Simulation summary

Within PBE0-D3(BJ)/SMD//B3LYP-D4, the aqueous cleavage of the Sn-O bond of Sn(OH)3-OSn(OH)3 (a cluster model of SnO2) by H3PO4 (2 further explicit waters, etchant at 1 mol/L, a path on which the metal first binds the new group) (remark: this method missed its lab check; rough, as its top isn't a saddle; the metal has fewer neighbors than in many solids, so may react far more easily than its film; the metal may hold too few waters; ωB97M-V's barriers on metals are below measured ones; forms with a further bridge, which can be much lower, were left out) is found to have a ΔG‡(25 °C, largest rise from reactants or any earlier minimum) of 46.6 kJ/mol and a log10 of the pseudo-first-order Eyring rate constant per bond in s⁻¹ at 25 °C and 1 mol/L etchant of 4.6. the gas-phase dissociative electron attachment e⁻ + SeMe(NiPr2) → SeMe⁻ + NiPr2 was studied in B2GP-PLYP-D3(BJ)//ωB97X-D3(BJ) (remark: not checked against measurements), where its thermochemical onset at 0 K equals 0.32 eV. Within r²SCAN, a Ga atom (bonded to 5 O; 3.53 Å from the defect) at interstitial H (charge +1; as a hydroxyl; nearest metals Ga at 2.5 Å, Ga at 2.5 Å, Ga at 2.7 Å, Ga at 2.9 Å and Ga at 3.1 Å) in a-Ga2O3 (remark: such values missed their lab check; a learned potential made the glass) is found to have a ⁷¹Ga NMR quadrupolar coupling parameter C_Q of 26.1 MHz and an asymmetry parameter η of the electric field gradient tensor of 0.04. initially bare Si(111), with adatoms and rest atoms (2×2), after adsorbing 2.0 HF per nm² (1.53 nm² cell) was studied in r2SCAN+rVV10 (remark: a rebuilt layer, which a real surface needn't reach; from a provisional projection), where its mean ICOHP per F–Si bond, added F with 1 Si neighbours equals -7.92 eV and its mean F-Si bond order (ICOBI) for added F bonded to 1 Si equals 0.64. One Kr atom in amorphous SnO2 (at one cell's bottleneck, in a ring of 5 Sn and 5 O atoms, centred 1.56 Å from the nearest atom of the undisturbed glass, closest contact Kr to O 2.45 Å) was studied in PBE0-D3(BJ) on r2SCAN+rVV10 geometries (remark: not checked against measurements; a learned potential made the glass; bonds of the glass change; a lower path may be missing), where its energy barrier for permeation from the gas phase to the highest saddle point on the most favourable path through the glass equals 5.91 eV and its energy barrier for diffusion along the easiest path through the glass (highest point minus lowest-energy site) equals 3.76 eV. Within transition-state theory with Eckart tunneling on PW6B95-D3(BJ)//ωB97X-D3(BJ), the gas-phase ligand-exchange reaction Pt(CH2CHCH2)2 + Si2H6 → PtH(CH2CHCH2) + CH2CHCH2SiH2SiH3 (remark: not checked against measurements; a lower saddle may exist) is found to have a log10 k at 100 °C (high-pressure limit, k in cm³ molecule⁻¹ s⁻¹) of -22.2, a log10 k at 200 °C (high-pressure limit, k in cm³ molecule⁻¹ s⁻¹) of -20.3, a log10 k at 300 °C (high-pressure limit, k in cm³ molecule⁻¹ s⁻¹) of -19.2 and a log10 k at 400 °C (high-pressure limit, k in cm³ molecule⁻¹ s⁻¹) of -18.5. An O atom (bonded to 2 Ga at 1.81 to 1.86 Å and 1 Zn at 1.96 Å; 4.5 Å from the defect's centre; 2.3 Å into the amorphous In3GaZn2O8 from the interface) at an O vacancy with added NH (charge 0; 1.1 Å into the amorphous In3GaZn2O8 from the interface) in a stack of amorphous Al2O3 on an amorphous In3GaZn2O8 substrate was studied in r2SCAN ΔSCF on HSE06 geometries (remark: atoms' shifts narrowly missed their lab check; one small model of the interface), where its O 1s core-level shift relative to the same atom in the defect-free structure equals 0.05 eV. Within ωB97M-V/SMD//B3LYP-D4, the first transition state in the aqueous oxidation of the Si-Si bond of SiF3-SiH3 (a cluster model of silicon) by H2O2 with HF (3 further explicit waters, etchant at 1 mol/L, its parts already together, multistep oxidation; at this point: Si-O forms and 2 H transfers) is found to have a Si(central)–Si(leaving) Wiberg index of 0.91, a charge of the central Si in Knizia's intrinsic atomic orbital scheme of 1.64 e, a leaving-silicon IAO charge of 0.32 e and a Wiberg bond index of the forming Si–O bond of 0.38. a single O atom inserted into amorphous Ni55W45 (in one cell, at the highest saddle of the easiest endless path, with nearby atoms Ni 1.85, W 2.04, W 2.05, W 2.07, Ni 2.14, W 2.49 Å away, without zero-point energy) was studied in r²SCAN (remark: not checked against measurements; for H in metallic glasses such barriers are mostly above the measured ones; a learned potential made the glass), where its activation energy for permeation per atom relative to triplet O2 gas equals -0.38 eV. A Si atom (bonded to 2 N and 2 C) of intact adsorbed SiMe2(NMe2)2 on clean monoclinic HfO2(001) slab (surface coverage 0.95 nm⁻²) was studied in r2SCAN+rVV10 (remark: the surface is metastable, as it has a lower form; a bond of the surface opens), where its length of the shortest silicon–nitrogen bond equals 1.71 angstrom, its distance from Si to its farthest bonded N neighbor equals 1.84 angstrom, its length of the shortest silicon–carbon bond equals 1.86 angstrom, its distance from Si to its farthest bonded C neighbor equals 1.87 angstrom and its perpendicular height above the outermost heavy atom of the adsorbate-free substrate equals 2.8 angstrom. Within r2SCAN+rVV10, layered hexagonal (held flat) AlN with Zn on 12.5% of the cation sites and Ge on 12.5% of the cation sites (stress-free, one quasi-random Al36Zn6Ge6N48 cell) is found to have an effective coordination number (ECN) of Al of 4.4, a mean bond distance of Al to its bonded neighbours of 1.939 angstrom, an effective coordination number (ECN) of Ge of 4.4, a mean bond distance of Ge to its bonded neighbours of 1.920 angstrom, an effective coordination number (ECN) of Zn of 4.5 and a mean bond distance of Zn to its bonded neighbours of 2.058 angstrom. Interstitial Cl in tetragonal NbAl3 (I4/mmm) (preferred site, Cl chemical potential from Cl2(g)) was studied in r2SCAN+rVV10 on rescaled r2SCAN geometries (remark: not checked against measurements), where its energy of solution ΔE_sol (ZPE not included) equals 5.04 eV and its impurity solution energy after r2SCAN zero-point correction equals 5.08 eV. Vacancy-mediated migration of La in orthorhombic NiSi (Pnma) (Si sublattice, paired with V_Si, lattice parameters b < a < c) was studied in r²SCAN, where its Q_B(La, TS) from Bader charge analysis equals 1.31 e, its magnetic moment of La at the transition state equals 0 Bohr magnetons, its defect relaxation volume in the saddle-point configuration equals 13.1 Å3, its closest La-Ni contact in the saddle-point configuration equals 2.63 angstrom and its closest La-Si contact in the saddle-point configuration equals 2.82 angstrom. An N atom (in C2H6N; bonded to 2 C, and to 3 Ta of the surface) of reacted SiMe2(NMe2)2 (split into C4H12NSi (on Ta) and C2H6N (on Ta)) on bare θ-TaN(0001), ending in Ta (surface coverage 1.12 nm⁻²) was studied in r2SCAN+rVV10 (remark: the surface is metastable, as it has a lower form; other products may be lower), where its N–C bond length equals 1.48 angstrom, its shortest N–Ta bond length to the surface equals 2.29 angstrom, its longest N–Ta bond length to the surface equals 2.35 angstrom and its perpendicular height above the outermost heavy atom of the adsorbate-free substrate equals 1.6 angstrom. W_Hf near the a-HfO2/monolayer WSe2 interface (6-coordinated site (all O) in amorphous HfO2, 3.4 Å away from interface 1) was studied in HSE06+D3(BJ) (remark: one site in one model; this method missed its lab check; includes rebonding), where its ε_vert(+2 → +1) − E_VBM(monolayer WSe2) equals 1.69 eV, its E_relax after vertical transition (+2 → +1) equals 1.10 eV, its ε_vert(+1 → +2) − E_VBM(monolayer WSe2) equals -0.46 eV, its E_relax after vertical transition (+1 → +2) equals 1.06 eV and its ΔQ (+2/+1) equals 17.9 amu^½ Å. the elementary step cyclo[CH(CH2CH3)CH2CH2CH2CH2]* → cyclo[C(CH2CH3)CH2CH2CH2CH2]* + H* on the Ir(100) surface was studied in rev-vdW-DF2 (remark: not checked against measurements), where its Δ_rE for separately adsorbed species equals -0.17 eV. the reaction Zn(C2H5)2* → Zn(C2H5)* + C2H5* on Ru(0001) precovered with 3.1 Me-amd per nm² (1.59 nm² cell, Me-amd: N,N'-dimethylacetamidinate) was studied in harmonic transition-state theory on RPBE//rev-vdW-DF2 (remark: may be too fast, as any rise to the separated fragments isn't counted; the reactant is unbound in this method, so this means little), where its lg(k_fwd/s⁻¹) at 200 °C equals 7.9, its lg(k_fwd/s⁻¹) at 300 °C equals 8.5 and its lg(k_fwd/s⁻¹) at 400 °C equals 9.0. Within rev-vdW-DF2, the reaction MoHCp(CO)3* → MoHCp(CO)2* + CO* on Mo(110) precovered with 1.7 (Cp) per nm² (cell cross-section 1.75 nm^2) (remark: an earlier saddle may be higher) is found to have a breaking Mo-C bond distance at the TS of 3.25 angstrom, a magnitude of the imaginary vibrational wavenumber at the saddle point, slab kept rigid of 40 1/cm, a Q_ads^TS (Bader, net) of -3.21 e and an E_ZPE(TS) − E_ZPE(IS) of -0.01 eV. Within r²SCAN, Ti-doped GaAs (F-43m, 6.9×10²⁰ cm⁻³, 3.12% of Ga sites substituted) (neutral impurities periodically arranged on sites of -42m symmetry, undoped crystal's r2SCAN cell dimensions, no spin-orbit interaction) (remark: not checked against measurements; another form is close in energy, and other methods may prefer it) is found to have a majority-channel Ti d-level centroid in the conduction band, E − E_VBM of 1.76 eV, an E_min(Ti d, majority spin, CB) − E_VBM of 1.35 eV, an upper edge of the majority-spin Ti d band in the conduction band, above the VBM of 2.29 eV, a majority-spin CB Ti d level occupation of 0.0 % and a Ti contribution to the Ti d level in the conduction band, majority-spin channel of 53 %. interstitial H in amorphous In-Hf-Zn oxide (In:Hf:Zn = 3:1:2) (145-atom sample no. 5, Fermi level at the conduction band minimum, against ½H2) was studied in HSE (remark: a learned potential made the glass; the activation energy is too high, to judge by measurements on In-Ga-Zn oxides), where its formation plus migration energy for long-range diffusion, from the lowest-energy site, charge state +1 equals 0.55 eV. BF3 adsorbate on the clean (111) surface of aluminum (undissociated, 0.91 molecules/nm²) was studied in r2SCAN+rVV10 (remark: some Bader basins are ill defined), where its adsorbate charge state from Bader charge analysis (net charge, electron gain negative) equals -0.07 e. Within PBEsol on HSE06 geometries, a substitutional Ni impurity at the Hf site in hafnon (HfSiO4) (charge -1, spin 3/2, about Cs symmetry, nucleus: O with 1 Si at 1.63 Å, 1 Ni at 2.10 Å and 1 Hf at 2.21 Å, 2.1 Å from the atom with the most spin, mean of 2 alike) (remark: the sign means little, as η is near 1) is found to have an oxygen-17 quadrupole coupling constant (QCC) of -4.04 MHz. a regular O atom near the interface of HfO2 on Si(001) (1.2 Å into the amorphous HfO2 from interface 2, the lower (001) face of Si against HfO2, total charge +1, reaction: H in a bond of the channel → H on the interface's O) was studied in HISS + transition-state theory with a kT/h prefactor (remark: one path at one site in one model; not checked against measurements), where its log10 k_−1 (k_−1 in s⁻¹, reverse step, ZPE-corrected) at 125 °C equals -11.0 and its log10 k_−1 (k_−1 in s⁻¹, reverse step, ZPE-corrected) at 400 °C equals -1.0. the reaction TiCpCl3* → TiCpCl2* + Cl* on Al-terminated Al3Ti(110) precovered with 7.1 CH3 per nm² (cell cross-section 1.4 nm^2) was studied in optB88-vdW//rev-vdW-DF2 (remark: the same calculation in rev-vdW-DF2 missed its lab check on clean surfaces' barriers; the layer has a lower arrangement that the search missed; the saddle has no imaginary mode on a rigid slab; the program warned about an electronic state; the search may have missed a lower arrangement of the layer; the layer is metastable), where its apparent activation barrier, referenced to the gas-phase reactant equals 0.37 eV.